Computed values

At the ωB97M-V/C-PCM//B3LYP-D4 level, the aqueous cleavage of the In-O bond of In(OH)2(H2O)-OSn(OH)3 (a cluster model of an oxide of In, Ga, Zn or Sn, such as IGZO or ITO) by HF (3 further explicit waters, etchant at 1 mol/L, a path on which the metal first binds the new group) (remark: this method missed its lab check; the metal has fewer neighbors than in many solids, so may react far more easily than its film; the metal may hold too few waters; ωB97M-V's barriers on metals are below measured ones; forms with a further bridge, which can be much lower, were left out) shows a Gibbs energy barrier at 25 °C (largest rise from the reactants or any minimum reached first) of 58.8 kJ/mol and a log10 of the Eyring rate per bond in s⁻¹ (25 °C, 1 mol/L of etchant) of 2.5.
According to PBE0-D3(BJ)/SMD//B3LYP-D4, the aqueous cleavage of the Si-N bond of Si(NH2)2-NH in the ring Si(NH2)2NH(SiH2NH) (a cluster model of silicon nitride) by HF with H3O⁺ (3 additional explicit water molecules, 1 M preassociated etchant, associative pathway) (remark: this method missed its lab check; ωB97M-V's Si-N barriers are far below those from measured etch rates) has a Gibbs energy barrier at 25 °C (largest rise from the reactants or any minimum reached first) of 16.4 kJ/mol and a log10 of the Eyring rate per bond in s⁻¹ (25 °C, 1 mol/L of preassociated etchant) of 9.9.
At the PBE0-D3(BJ)/SMD//B3LYP-D4 level, the aqueous oxidation of the Si-B bond of SiH2(OH)-BH3⁻ (a cluster model of boron-doped silicon) by HO2⁻ (single-step oxidation in 1 M etchant, 3 extra water molecules treated explicitly) (remark: this method missed its lab check; continuum solvation is poor at so high a charge) shows a Gibbs energy barrier at 25 °C (largest rise from the reactants or any minimum reached first) of 80.4 kJ/mol and a log10 of the Eyring rate per bond in s⁻¹ (25 °C, 1 mol/L of etchant) of -1.3.
According to ωB97M-V/SMD//B3LYP-D4, aqueous-phase Si–N bond cleavage by H2O, aided by F⁻, in the SiN_x model cluster Si(NHSiH$_3$)$_2$F-NHSiH$_3$ (extra explicit waters: 3, etchant: 1 M, mechanism: associative) (remark: this method missed its lab check; ωB97M-V's Si-N barriers are far below those from measured etch rates) has a Gibbs energy barrier at 25 °C (largest rise from the reactants or any minimum reached first) of 61.4 kJ/mol, a log10 of the Eyring rate per bond in s⁻¹ (25 °C, 1 mol/L of etchant) of 2.0 and a log10 of the second-order Eyring rate constant per bond in L mol⁻¹ s⁻¹ (25 °C, dilute limit) of 2.0.
According to ωB97M-V/C-PCM//B3LYP-D4, the reaction in water in which HO$_2$⁻ oxidizes the Si–Ge bond of Si(OSiH$_3$)$_2$(GeH$_3$)-GeH$_3$ (a molecular model of SiGe underneath its native oxide) (3 additional explicit water molecules, 1 M etchant, stepwise oxidation) (remark: this method missed its lab check; rough, as its top isn't a saddle; ωB97M-V's barriers for Ge and SiGe are far above those from measured etch rates) has a Gibbs energy barrier at 25 °C (largest rise from the reactants or any minimum reached first) of 37.3 kJ/mol and a log10 of the Eyring rate per bond in s⁻¹ (25 °C, 1 mol/L of etchant) of 6.3.
At the PBE0-D3(BJ)/SMD//B3LYP-D4 level, Si–H bond oxidation by peracetic acid (PAA) in water for the Si(GeH$_3$)$_2$(OH)-H cluster model of SiGe (3 additional explicit water molecules, 1 M etchant, stepwise oxidation) (remark: this method missed its lab check) shows a Gibbs energy barrier at 25 °C (largest rise from the reactants or any minimum reached first) of 84.4 kJ/mol and a log10 of the Eyring rate per bond in s⁻¹ (25 °C, 1 mol/L of etchant) of -2.0.
According to ωB97M-V/SMD//B3LYP-D4, the aqueous cleavage of the Si-O bond of SiF3-OGe(OH)3 (a cluster model of SiGe's oxide) by acid hydrolysis with H3O⁺ (3 further explicit waters, etchant at 1 mol/L, associative path) (remark: this method missed its lab check; probably too high, as the hydronium must stay beside the bond) has a Gibbs energy barrier at 25 °C (largest rise from the reactants or any minimum reached first) of 57.9 kJ/mol, a log10 of the Eyring rate per bond in s⁻¹ (25 °C, 1 mol/L of etchant) of 2.7 and a log10 of the second-order Eyring rate constant per bond in L mol⁻¹ s⁻¹ (25 °C, dilute limit) of 2.7.
According to DLPNO-CCSD(T)/CBS//B3LYP-D4 plus ωB97M-V/SMD solvation, the aqueous cleavage of the Si-C bond of SiF3-CH3 (a cluster model of a low-k organosilicate) by F⁻ (2 further explicit waters, etchant at 1 mol/L, an alternative to the lowest path found, associative path) (remark: this method missed its lab check; rough, as a constrained structure stands in for a saddle) has a Gibbs energy barrier at 25 °C (largest rise from the reactants or any minimum reached first) of 139.5 kJ/mol.
At the ωB97M-V/C-PCM//B3LYP-D4 level, hydrolytic cleavage of the silicon–nitrogen bond of the SiCN model compound Si(OH)$_3$-NHCH$_3$ by H2O in an aqueous medium (pure water, 3 explicit water molecules added, associative alternative to the lowest pathway identified) (remark: this method missed its lab check; ωB97M-V's Si-N barriers are far below those from measured etch rates) shows a Gibbs energy barrier at 25 °C (largest rise from the reactants or any minimum reached first) of 50.2 kJ/mol.
At the ωB97M-V/C-PCM//B3LYP-D4 level, the oxidative attack of HO$_2$⁻ on the Si–Si bond of the Si(OH)$_3$–SiH$_3$ cluster model of Si in water (1 further explicit water, etchant at 1 mol/L, multistep oxidation) (remark: this method missed its lab check; with so few waters the separated reactants lie too high, so the etchant seems too reactive) shows a Gibbs energy barrier at 25 °C (largest rise from the reactants or any minimum reached first) of 25.8 kJ/mol and a log10 of the Eyring rate per bond in s⁻¹ (25 °C, 1 mol/L of etchant) of 8.3.
At the PBE0-D3(BJ)/SMD//B3LYP-D4 level, hydrolysis of the Si–O bond of SiF$_3$-OGe(OH)$_3$ (a cluster model of SiGe oxide) in aqueous solution (3 additional explicit water molecules, pure water, associative mechanism) (remark: this method missed its lab check) shows a Gibbs energy barrier at 25 °C (largest rise from the reactants or any minimum reached first) of 27.6 kJ/mol and a log10 of the Eyring rate per bond in s⁻¹ (25 °C, in pure water) of 8.0.
At the LC-ωPBE-D3(BJ)/SMD//B3LYP-D4 level, the aqueous scission of the indium–oxygen bond in In(OH)F(H$_2$O)-OIn(OH)$_2$(H$_2$O) (a molecular model for In$_2$O$_3$) by HF in the presence of H$_3$O⁺ (reactants plus 3 explicit H2O, preformed etchant complex conc. 1 M, incoming group attaches to the metal first) (remark: this method missed its lab check; the metal has fewer neighbors than in many solids, so may react far more easily than its film; the metal may hold too few waters; ωB97M-V's barriers on metals are below measured ones; forms with a further bridge, which can be much lower, were left out) shows a Gibbs energy barrier at 25 °C (largest rise from the reactants or any minimum reached first) of 45.0 kJ/mol and a log10 of the Eyring rate per bond in s⁻¹ (25 °C, 1 mol/L of preassociated etchant) of 4.9.